r²SCAN+rVV10 gives one Sc atom on a substrate-free 1H-MoTe2 single layer with an isolated Te vacancy in the upper atomic plane of Te (relaxed adsorption geometry, approach from above, periodic sheet of 62 atoms) a HOMO energy relative to the vacuum level on the atom's side of -4.58 eV and a lowest unoccupied level relative to vacuum on the atom side of -4.07 eV.
r²SCAN+rVV10 predicts that one Ca atom on free-standing monolayer 1T-SnS2 with two S vacancies, one in each face and as close as they can be (where it lands, in a periodic sheet of 46 atoms) has a HOMO energy relative to the vacuum level on the atom's side of -4.91 eV and a lowest unoccupied level relative to vacuum on the atom side of -3.92 eV.
HSE06+rVV10 on r²SCAN+rVV10 geometries gives free-standing defect-free H-phase WSe2 monolayer with one Ti adatom, at 2% biaxial tensile strain (adatom at its adsorption site, supercell with 81 sheet atoms) a HOMO energy relative to the vacuum level on the atom's side of -3.85 eV and a lowest unoccupied level relative to vacuum on the atom side of -3.52 eV.
r²SCAN+rVV10 predicts that Hf single atom on defective free-standing 1H-WSe2 monolayer with a four-atom vacancy (1 W + 3 neighbouring Se) cut from the upper side (relaxed adsorption geometry, approach from above, periodic sheet of 77 atoms) has a HOMO energy relative to the vacuum level on the atom's side of -5.38 eV and a lowest unoccupied level relative to vacuum on the atom side of -5.15 eV.